Crystal & Symmetry & Functional & Result \\
\hline
cubic La$_3$ZnCl$_3$ & I4$_1$32 & r²SCAN+rVV10 & density 4.68 g/cm3; energy above the convex hull of competing phases 71 meV/atom; cohesive energy E$_c$ 4.30 eV/atom; N(E$_F$) 0.67 per eV per atom \\
Na3Mg2SbS6 & C2/m & DFT (r2SCAN) & density 2.97 g/cm3; energy above the convex hull of competing phases -12 meV/atom; cohesive energy E$_c$ 3.44 eV/atom \\
ZrNb2C3 & Immm & isotropic Eliashberg theory in r²SCAN & superconducting transition temperature from isotropic Eliashberg theory 9.2 K \\
BaTl2 & P63/mmc & optB86b-vdW & mean atomic volume 33.9 Å³ per atom \\